Q: What does DFT (PBEsol) give for MnFeNiGa (F-43m, cubic)?
A: The density of states within about 0.4 eV of the Fermi energy is 0.738 states/eV per atom, the spin polarisation near the Fermi level is 54.57 % and the maximum atom-resolved spin moment is 2.722 Bohr magnetons.

Task: estimate the DFT (LDA) result for NpFe$_2$Si$_2$ (I4/mmm, tetragonal).
Answer: density of states within about 0.4 eV of the Fermi energy 1.804 states/eV per atom, spin polarisation near the Fermi level 62.69 % and maximum atom-resolved spin moment 3.014 Bohr magnetons

Task: estimate the DFT (r2SCAN) result for neutral antisite Ti on the Al sublattice (TiAl) (next to 8 Al and 4 Nb) in Ti$_3$Nb$_3$Al$_{10}$ (Cmmm, orthorhombic) (supercell size: 32 atoms).
Answer: density of states within about 0.4 eV of the Fermi energy 0.535 states/eV per atom

Q: What does hybrid DFT (HSE06) give for neutral antisite Hf on the In sublattice (HfIn) in HfNbIn (I4mm, tetragonal) (supercell size: 27 atoms)?
A: The density of states within about 0.4 eV of the Fermi energy is 0.631 states/eV per atom.

Task: estimate the vdW-DF2 result for Ca substituting for Mg in Mg2In9Bi (P4/mmm) (1 in 4).
Answer: density of states within about 0.4 eV of the Fermi energy 0.445 states/eV per atom

Task: estimate the hybrid DFT (HSE06) result for MoCu$_5$ (R32, rhombohedral).
Answer: density of states within about 0.4 eV of the Fermi energy 0.350 states/eV per atom, spin polarisation near the Fermi level 14.45 % and maximum atom-resolved spin moment 1.974 Bohr magnetons

Task: estimate the OFR2 result for Y$_2$Zr$_2$N$_3$ (C2/m, monoclinic).
Answer: density of states within about 0.4 eV of the Fermi energy 0.380 states/eV per atom

Q: What does DFT (r2SCAN) give for AgCuAl$_4$ (P3m1, trigonal)?
A: The density of states within about 0.4 eV of the Fermi energy is 0.301 states/eV per atom.

Q: What does hybrid DFT (HSE06) give for a neutral vacancy on the S sublattice (VS) (next to 1 Al, 1 Mg and 2 Ti) in Mg$_2$Ti$_3$AlS$_8$ (R-3m, rhombohedral) (supercell size: 28 atoms)?
A: The density of states within about 0.4 eV of the Fermi energy is 0.056 states/eV per atom, the spin polarisation near the Fermi level is 70.12 %, the net spin magnetisation per cell is 8 Bohr magnetons and the maximum atom-resolved spin moment is 1.224 Bohr magnetons.

Q: What does GFN1-xTB (tight binding) give for a neutral vacancy on the Se sublattice (VSe) (site 7 of 9) in ordered PtSe$_{1.8}$Te$_{0.2}$ (P3m1, trigonal) (supercell size: 45 atoms)?
A: The density of states within about 0.4 eV of the Fermi energy is 0.336 states/eV per atom.

Task: estimate the r2SCAN+rVV10 result for FeAlGe (P4$_2$/mmc, tetragonal).
Answer: density of states within about 0.4 eV of the Fermi energy 0.600 states/eV per atom

Q: What does DFT (r2SCAN) give for a neutral Sn vacancy (site 1 of 3) in AuCu2Sn3 (P-3m1) (36-atom cell)?
A: The density of states within about 0.4 eV of the Fermi energy is 0.342 states/eV per atom.

Q: What does DFT (r2SCAN) give for a Hf substitutional on Ti (HfTi) in TiCuAl$_2$ (Cm, monoclinic) (on 1 of 9 sublattice sites)?
A: The density of states within about 0.4 eV of the Fermi energy is 0.594 states/eV per atom.

Task: estimate the HISS result for a Ge substitutional on Si (GeSi) (10-fold site) in Y$_5$Si$_3$ (Fmmm, orthorhombic) (on 1 of 12 sublattice sites).
Answer: density of states within about 0.4 eV of the Fermi energy 0.712 states/eV per atom

Q: What does DFT (LDA) give for a Ce substitutional on Ti (CeTi) (12-fold site) in Ti$_5$Se$_4$ (I4/m, tetragonal) (on 1 of 15 sublattice sites)?
A: The density of states within about 0.4 eV of the Fermi energy is 0.762 states/eV per atom.

Q: What does DFT (PBEsol) give for Au (Im-3m)?
A: The density of states within about 0.4 eV of the Fermi energy is 0.280 states/eV per atom.